DFT results

DD-PBE0 on HSE06 geometries predicts that Ba on Hf's site next to interstitial Li in monoclinic HfO2 (P21/c) (charge 0, spin 1/2, about C1 symmetry, nucleus: Hf with 7 O at 1.96 to 2.30 Å, 2.3 Å from the atom with the most spin) (remark: this charge is never the stable one; the isotropic part lacks core polarization) has an isotropic ¹⁷⁷Hf hyperfine coupling a of -16.1 MHz and an axial ¹⁷⁷Hf hyperfine coupling b (A∥ = a + 2b) of -0.66 MHz.
HSE06 gives the N_O–Y_Zr complex in ordered Hf0.5Zr0.5O2 (Pc, monoclinic) (polar orthorhombic phase, Hf and Zr in alternate (001) planes, charge +1, spin 1/2, on the O site with 2 Hf and 1 Zr at a mean 2.11 Å, about C1 symmetry, nucleus: Hf with 6 O at 2.01 to 2.20 Å and 1 N at 2.16 Å, 2.16 Å from the atom with the most spin) (remark: the isotropic part lacks core polarization) an isotropic ¹⁷⁷Hf hyperfine coupling a of -11.9 MHz and an axial ¹⁷⁷Hf hyperfine coupling b (A∥ = a + 2b) of 0.44 MHz.
HSE06 predicts that the Al_Si–H_i complex in zircon-type HfSiO4 (charge +1, spin 1/2, about C1 symmetry, nucleus: Hf with 8 O at 2.05 to 2.31 Å, 2.2 Å from the atom with the most spin) (remark: the isotropic part lacks core polarization) has an isotropic ¹⁷⁷Hf hyperfine coupling a of -13.8 MHz and an axial ¹⁷⁷Hf hyperfine coupling b (A∥ = a + 2b) of -0.77 MHz.
r2SCAN on HSE06 geometries gives Hf on Y's site next to Hf on Y's site in cubic Y2O3 (Ia-3) (charge -1, spin 1/2, on the Y site with 6 O at a mean 2.28 Å and the Y site with 6 O at a mean 2.28 Å, about C1 symmetry, nucleus: Hf with 5 O at 2.07 to 2.26 Å, part of the defect, 3.88 Å from the atom with the most spin) (remark: hardly checked against measurements for such a metal; the isotropic part lacks core polarization) an isotropic ¹⁷⁷Hf hyperfine coupling a of 0.17 MHz and an axial ¹⁷⁷Hf hyperfine coupling b (A∥ = a + 2b) of 0.38 MHz.
r2SCAN on HSE06 geometries predicts that Ge on Al's site next to Hf on Al's site in wurtzite AlN (P63mc) (charge -1, spin 1/2, about Cs symmetry, nucleus: Hf with 4 N at 2.00 to 2.23 Å and 1 Ge at 2.59 Å, part of the defect and with the most spin) (remark: hardly checked against measurements for such a metal; the orbital term is left out, and may be large; the isotropic part lacks core polarization) has an isotropic ¹⁷⁷Hf hyperfine coupling a of -17.2 MHz and an axial ¹⁷⁷Hf hyperfine coupling b (A∥ = a + 2b) of -7.31 MHz.
HSE06 predicts that Hf on La's site next to Sr on La's site in hexagonal La2O3 (P-3m1) (charge +1, spin 1/2, about C1 symmetry, nucleus: Hf with 5 O at 2.01 to 2.12 Å, part of the defect, 3.1 Å from the atom with the most spin) (remark: a lower, rearranged state exists; the isotropic part lacks core polarization) has an isotropic ¹⁷⁷Hf hyperfine coupling a of -11.9 MHz and an axial ¹⁷⁷Hf hyperfine coupling b (A∥ = a + 2b) of -0.44 MHz.
DD-PBE0 on HSE06 geometries gives the C_Al–Hf_Al complex in α-Al2O3 (R-3c, rhombohedral) (charge +1, spin 1/2, about C3 symmetry, nucleus: Hf with 6 O at 1.99 to 2.08 Å, part of the defect, 3.09 Å from the atom with the most spin) (remark: this charge is never the stable one; the isotropic part lacks core polarization) an isotropic ¹⁷⁷Hf hyperfine coupling a of -5.79 MHz and an axial ¹⁷⁷Hf hyperfine coupling b (A∥ = a + 2b) of 0.10 MHz.